the reaction CHCHCCHO* + O* → CHCHCCO* + OH* on Rh(100) by optB88-vdW//rev-vdW-DF2 (remark: the same calculation in rev-vdW-DF2 missed its lab check) → E_a relative to separately adsorbed reactants 1.58 eV
clean GaAs(110), strained by −3.0% in its plane, reaction Ga(CH3)3(g) → Ga(CH3)2* + CH3* (dissociative adsorption; Ga(CH3)2 goes to the As atom and CH3 to the Ga atom) at two bonded surface atoms (bare Ga and bare As), 1.27 nm² cell by r2SCAN+rVV10 → change in the pre-reaction adsorption energy on including ZPE 0.05 eV, ΔZPE of reaction (separated reactants → product) 0.06 eV
lone rhenium atom on a free-standing one-layer 1H-WS2 membrane with a small pore of two neighbouring missing S columns by HSE06+rVV10 on r2SCAN+rVV10 geometries (remark: not checked against measurements; a trap on the path costs more to leave; leaving the opening costs more) → through-plane migration barrier across the sheet from the landing site 1.54 eV
monoclinic ZrO2(-111) hydroxylated to 4.5 bridged OH groups/nm², C atom (in C7H11NZr; bonded to H, 2 C and Zr; one of 5 alike) of the adsorbed product of the step O-H* + O-Zr(C5H5)(NMe2)2* → (O)2Zr(C5H5)(NMe2)* + HNMe2 (earlier: ZrCp(NMe2)3 binds at O-H and loses NMe2 as HNMe2), areal coverage of 0.75 per square nanometer by r2SCAN+rVV10 (remark: the product may have lower forms) → C–H bond length 1.08 angstrom, min. C-C bond distance 1.41 angstrom, maximum bond distance r_max(C–C) 1.42 angstrom, C–Zr bond length 2.54 angstrom, height above the topmost non-hydrogen atom of the adsorbate-free surface 2.5 angstrom
Ru(0001) (clean), band of the C-O stretch of O bonded to C and Ru (2 modes per cell) at the reacting site after the step W(CO)5* → W(CO)4* + CO* (earlier: W(CO)6 dissociates at its bond to CO), in-plane cell area of 1.0 nm² by r2SCAN+rVV10 (remark: such values missed their lab check in r2SCAN+rVV10; the product may have lower forms) → harmonic wave number of the lowest-energy mode in the band 1519 cm⁻¹, harmonic wave number of the uppermost mode in the band 1534 cm⁻¹
SiH2I2* → SiH2I* + I* on a CoSi(100) slab (Co/Si-terminated) with a preadsorbed EtCp coverage of 1.9 nm⁻², in-plane cell area 1.56 nm² by harmonic transition-state theory on RPBE//rev-vdW-DF2 (remark: the barrier may be too low, as DFT didn't follow the whole path) → base-10 logarithm of the per-site reverse rate constant in s⁻¹ at 300 °C and unit coverages 0.5, decadic logarithm of the reactive sticking coefficient at 300 °C in the absence of blocking by the layer -4.0
a shorted capacitor of wurtzite AlN (0001) between W(110) electrodes, 8 cation planes thick, bcc W strained to fit the film, abrupt single-domain model, polarized from bottom to top, with one N vacancy in the layer of cation plane 2 from the bottom, one per 42 Å², neutral cell, planes counted from the interface that the polarization points away from by r2SCAN+rVV10 (remark: not checked against measurements) → band shift ΔE in cation layer 1 (defective minus pristine, Fermi levels aligned) -0.03 eV, band shift ΔE in cation layer 2 (defective minus pristine, Fermi levels aligned) -0.57 eV, band shift ΔE in cation layer 3 (defective minus pristine, Fermi levels aligned) -0.27 eV, band shift ΔE in cation layer 4 (defective minus pristine, Fermi levels aligned) -0.21 eV, band shift ΔE in cation layer 5 (defective minus pristine, Fermi levels aligned) -0.17 eV, band shift ΔE in cation layer 6 (defective minus pristine, Fermi levels aligned) -0.12 eV
amorphous In-Ga-O with In:Ga = 3:1, O atom (bonded to 4 In; 3.98 Å from the defect) at interstitial H (charge +1; as a hydroxyl; nearest metals In at 2.6 Å, Ga at 2.6 Å, Ga at 2.7 Å, In at 2.9 Å and In at 2.9 Å) by DFT (r2SCAN) (remark: not checked against measurements; a learned potential made the glass; without the cell's charged background, about 0.2 eV higher per unit of positive charge; with the core hole its sign may differ) → initial-state O 1s core-level binding energy shift relative to the O average in the defect-free film 0.71 eV, initial-state O 1s core-level binding energy shift relative to the same atom in the defect-free structure 0.26 eV
Pd2Si (space group P-62m), Re migration by the interstitial mechanism by RPBE on r2SCAN geometries → μ(Re) at the transition state 0.86 μ_B
aqueous reaction H2O + C2H8O2Si2 (SMILES O[Si]1(O)C[SiH2]C1) → Si(OH)3(CH2SiH2CH3), undissociated solutes at 1 mol L⁻¹ in pure water, no explicit solvent molecules by ωB97M-V/C-PCM//B3LYP-D4 (remark: checked against only a few measurements) → ΔG of reaction (25 °C) -151.0 kJ/mol
otherwise H-covered InN(0001), reaction H2O(g) + C2H5* → OH* + C2H6(g) (exchange with a surface group; the molecule's H atom bonds to the surface group's C atom, and the rest of the molecule stays on the surface) at a surface In atom, H on three top atoms in four, a neighbouring In bears H, 1.30 nm² cell by r2SCAN+rVV10 → Bader charge of the reacting In atom at the transition state 1.53 e, Bader charge of the reacting C atom at the transition state -0.41 e, Bader charge of the reacting O atom at the transition state -1.21 e, Bader charge of the reacting H atom at the transition state 0.45 e
dimolybdenum carbide (space group Pbcn, no. 60), migration of the Mn interstitial, axes a < c < b by RPBE on r2SCAN geometries (remark: not checked against measurements; a lower path may be missing) → migration barrier E_m (∥ [001]) 0.92 eV, 3D migration barrier 0.92 eV, formation energy of the highest transition state for Mn migration, referenced to bulk Mn 4.74 eV
diamond cubic Si (space group Fd-3m), interstitial H by r2SCAN with HSE06 band edges → ZPL for capture of a valence-band hole (initial charge state -1) 0.77 eV
ordered Ga0.25Al0.75P (space group P-43m, no. 215), As at the Ga position, atomically ordered alloy by DD-RSH-CAM → emission linewidth at room temperature for electron capture by the +2 charge state 0.28 eV
polar Pca2₁ Hf0.5Zr0.5O2 with anion-site N at 3.12% and charge-compensating O vacancies at 1.56% of the O sites, (001) film, 0% biaxial strain, one Hf16Zr16O61N2 SQS, lowest-barrier unconstrained switching path found, 32 f.u. by DFT-PBEsol (remark: not checked against measurements; the path passes a structure below both polar states) → ferroelectric switching barrier 39.1 meV per formula unit
SiO2 on the polar faces of 4H-SiC, O atom (bonded to 3 Si at 1.74 to 1.81 Å; 4.7 Å from the defect's centre; 5.6 Å into the amorphous SiO2 from the interface at the C face (000-1) of 4H-SiC) at an O vacancy (charge +2; 2.5 Å into the amorphous SiO2 from the interface at the C face (000-1) of 4H-SiC) in a stack by PBEsol ΔSCF on HSE06 geometries (remark: atoms' shifts narrowly missed their lab check; one small model of the interface; atoms move off their sites) → core-hole relaxation contribution to the O 1s chemical shift vs. the defect-free a-SiO2 interior average -0.38 eV
Ta60Al15C25 with an amorphous structure, quenched from the melt by DFT-PBEsol (remark: a learned potential made the glass) → shortest Al–Al distance 2.46 angstrom, d_min(Al–C) 1.98 angstrom, d_min(Al–Ta) 2.50 angstrom, shortest C–C distance 2.55 angstrom, d_min(C–Ta) 1.97 angstrom, shortest Ta–Ta distance 2.59 angstrom
the reaction CH3CH* → CH2CH* + H* on Si/Ti-terminated C54-TiSi2(131) (axes a < b < c) by harmonic transition-state theory on r2SCAN+rVV10//rev-vdW-DF2 (remark: the same calculation in rev-vdW-DF2 missed its lab check on barriers) → log10 of the forward rate coefficient in s⁻¹ at 200 °C 6.4, log10 of the forward rate coefficient in s⁻¹ at 300 °C 7.5, log10 of the forward rate coefficient in s⁻¹ at 400 °C 8.3, base-10 logarithm of the per-site reverse rate constant in s⁻¹ at 300 °C and unit coverages 8.9
titanium aluminide (space group P4/mmm, no. 123), freestanding 1.83-nm-thick (110)-oriented thin film, four-atom-cell indexing, 13 atomic layers, symmetric Al termination, T = 300 K, current direction [1-10] by PBEsol on rescaled r2SCAN geometries (remark: not checked against measurements; functionals differ widely on its moments) → ballistic conductance divided by width (G_b/W) 16.8 G₀/nm, ballistic Landauer conductance per cross-sectional area G/A 0.718 ×10¹⁵ S/m², ballistic conductance per unit area normalised by its bulk value 0.809, conductivity relative to bulk at the same constant relaxation time 0.720
the gas-phase protolysis SiH(N(CH3)2)3 + HI → SiI(N(CH3)2)3 + H2 by transition-state theory with Eckart tunneling on ωB97M-V//ωB97X-D3(BJ) (remark: this method missed its lab check on rates; a far lower saddle may exist) → log10 k at 100 °C (high-pressure limit, k in cm³ molecule⁻¹ s⁻¹) -29.7, log10 k at 200 °C (high-pressure limit, k in cm³ molecule⁻¹ s⁻¹) -26.4, log10 k at 300 °C (high-pressure limit, k in cm³ molecule⁻¹ s⁻¹) -24.2, log10 k at 400 °C (high-pressure limit, k in cm³ molecule⁻¹ s⁻¹) -22.6
(100) ScF3 at the fivefold site, ligand transfer F* + AlCl(CH3)2 → CH3* + AlFCl(CH3), which hands CH3 to a top Sc atom (originally bonded to 5 F; already with 2 CH3 in place of as many F), surface area of 1.62 nm² per cell by RPBE//r2SCAN+rVV10 (remark: not checked against measurements; other bonds change too) → energy of reaction from the isolated reactants to the adsorbed products, without desorption 0.90 eV
reconstructed β-Si3N4(0001) without any termination, one impact of a neutral 5 eV Cl atom, impacting along the normal, in-plane distances 1.78 Å from N (0.8 Å below the top) and 0.46 Å from Si (1.9 Å below the top), at 0 K, when the force on the projectile peaks by r2SCAN molecular dynamics (remark: one trajectory, not a mean) → force acting on the projectile 13.5 eV/Å, projectile–nearest Si distance 1.84 angstrom, projectile position along the inward surface normal, with the highest host atom as zero 0.15 angstrom
decomposition of Ni(CH2CHCH2)2* to Ni(CH2CHCH2)(CH2CHCH)* + H* on Al/Ni-terminated NiAl(110) preloaded with 10.7 H/nm², in-plane cell area 0.94 nm² by r2SCAN+rVV10//rev-vdW-DF2 (remark: the same calculation in rev-vdW-DF2 missed its lab check on clean surfaces' barriers; the layer rearranges into a higher form than its reference, and a lower one may exist) → energy barrier for the surface reaction from the adsorbed initial state 1.36 eV, E_a,app (from the gas-phase reactant) 0.58 eV, ΔE_TS relative to the clean surface (gas-phase reference for both) 1.10 eV
MoBr4* dissociation to MoBr3* + Br* on CH3/Mo(110) with 7.1 CH3 species/nm², in-plane cell area 1.12 nm² by harmonic transition-state theory on optB88-vdW//rev-vdW-DF2 (remark: the same calculation in rev-vdW-DF2 missed its lab check on clean surfaces' barriers; may be too fast, as any rise to the separated fragments isn't counted) → log10 of the forward rate coefficient in s⁻¹ at 200 °C 9.1, log10 of the forward rate coefficient in s⁻¹ at 300 °C 9.8, log10 of the forward rate coefficient in s⁻¹ at 400 °C 10.3, decadic logarithm of the reactive sticking coefficient at 300 °C in the absence of blocking by the layer 0.0
diamond-cubic Ge (space group Fd-3m), S on Ge's site next to interstitial F, at the measured lattice, charge +1, atom: Ge with 1 F at 1.90 Å and 3 Ge at 2.46 Å, 1.9 Å from the defect by DFT (r2SCAN) → QTAIM atomic charge of Ge in the ground state 0.45 e, Ge Bader charge variation ΔQ with respect to the perfect lattice 0.45 e
pseudomorphic Si/Si0.75Ge0.25(001), Si atom (bonded to 4 Si at 2.36 to 2.37 Å; 2.5 Å from the defect's centre; 0.7 Å into the Si from the interface) at interstitial H (charge -1; 1.9 Å into the Si from the interface) in a stack by HSE06 ΔSCF (remark: atoms' shifts narrowly missed their lab check; one small model of the interface; the frozen core made Si's shifts 12% too large in test molecules; includes this model's interface dipole) → Si 2p XPS chemical shift relative to the average binding energy inside defect-free Si0.75Ge0.25 -0.35 eV
gaseous Pt(MeCp)Me2, name: dimethyl(methylcyclopentadienyl)platinum by G0W0@ωB97X-D3(BJ)//ωB97X-D3(BJ) (remark: not checked against measurements) → IE of occupied level 13, numbered from the top with degenerate levels merged 13.3 eV, IE of occupied level 14, numbered from the top with degenerate levels merged 13.4 eV, IE of occupied level 15, numbered from the top with degenerate levels merged 13.8 eV, IE of occupied level 16, numbered from the top with degenerate levels merged 13.9 eV, IE of occupied level 17, numbered from the top with degenerate levels merged 14.3 eV, IE of occupied level 18, numbered from the top with degenerate levels merged 14.9 eV
tellurium-doped BP (F-43m) with a dopant concentration of 6.7×10²⁰ atoms/cm³ (1.56% of the phosphorus replaced), periodic dopants in the neutral charge state, lattice vectors of the r2SCAN-relaxed undoped host by DFT (r2SCAN) (remark: not checked against measurements) → (E_F − E_CBM)_SOC − (E_F − E_CBM)_noSOC for the rigid-band pristine host with the same number of electrons 0.000 eV
CuCl(110), reaction Cu* + Cl* + Hhfac(g) → Cu(hfac)* + HCl(g) at a top Cu atom (originally bonded to 3 Cl), 1.60 nm² cell by ωB97M-V//r2SCAN+rVV10 (remark: not checked against measurements; the whole slab distorted, so it may not be the real surface) → ΔE_uptake of the ligand 0.78 eV
bare p(2×2)-reconstructed Si0.5Ge0.5(100) with buckled dimers, etch step CH3F(g) → CH3 (on 1 Ge) + F (on 1 Si) (CH3F breaking its C-F bond), simulation cell of 1.22 nm² by RPBE//r2SCAN+rVV10 (remark: not checked against measurements; one random arrangement of the alloy) → adsorption energy E_ads before reaction (negative = exothermic) 0.17 eV, product energy relative to the separated reactants -2.40 eV
wurtzite zinc(II) oxide, Cu at the Zn position adjacent to In at the Zn position, charge +1, spin 1/2, about C1 symmetry, nucleus: Cu with 4 O at 1.91 to 2.14 Å, part of the defect and with the most spin by r2SCAN on HSE06 geometries → atomic spin population (Voronoi partitioning) 0.681 electrons
amorphous In-Ga-Zn oxide (In:Ga:Zn = 1:1:2), O atom (of a hydroxyl; neighbours Ga at 1.85 Å (which has 4 O), Zn at 2.20 Å (4 O), In at 2.22 Å (5 O); H at 1.015 Å; 1.01 Å from the defect) at interstitial H (charge +1; as a hydroxyl; nearest metals Ga at 2.5 Å, In at 2.7 Å, Zn at 2.7 Å, Zn at 2.7 Å and Zn at 2.9 Å), 1 eV broadening, energy scale calibrated to ZnO's measured peak by LAK with a full core hole on r2SCAN geometries (remark: not checked against measurements; a learned potential made the glass) → O K-edge XANES peak cross-section (only peak) 1.66 Mb